Simulation summary

[r2SCAN meta-GGA] cubic NaMn3N4 (Pm-3m, cubic): maximum atomic magnetic moment μ_max = 3.20 μB, magnetization = 0.42 T, absolute DOS spin polarization at EF = 62 %, magnetic energy difference ΔE = E_other − EFM (lowest-energy other order) = -40.7 meV per magnetic atom
[r²SCAN linear response, mean field] trigonal nickel oxide (P-3m1, trigonal), transition: Néel: Néel temperature in the mean-field approximation (linear response) = 584 K
[r2SCAN meta-GGA] Lu3InO6 (R-3): calculated Eg (direct) = 3.98 eV
[r²SCAN+U] monoclinic Cs2NiO2(O2) (C2/c, monoclinic): mass density = 4.05 g cm⁻³, E_hull (compound itself excluded from the hull) = 29 meV per atom
[r²SCAN+rVV10] 1T-VSeS (remark: the magnetic order is undecided): maximum atomic magnetic moment μ_max = 1.12 μB, magnetization = 0.21 T, magnetic energy difference ΔE = E_other − EFM (lowest-energy other order) = 3 meV per magnetic atom
[HSEsol] tetragonal Cs2SbBrCl5 (I41/amd, tetragonal): calculated band-gap energy = 0.68 eV
[r²SCAN+U] triclinic Mn3CrO8 (P1, triclinic): formation energy from the elements = -1.87 eV per atom
[r2SCAN meta-GGA] cubic VIrSb (F-43m, cubic): formation energy from the elements = -0.43 eV per atom